Calculated properties

- CdPb4Te5, (100) slab, approximately 8 Å thick, {322} in cubic notation: vdW-DF3-opt1 conduction band minimum below the vacuum level 4.28 eV
- Co4Nb2V5Hf (space group I4/mmm): DFT (r2SCAN) (remark: doubtful) D(E) averaged from about 0.4 eV below to about 0.4 eV above EF 0.732 states/eV per atom, degree of spin polarisation around EF 25.36 %, maximum spin magnetic moment on a single atom 1.600 μB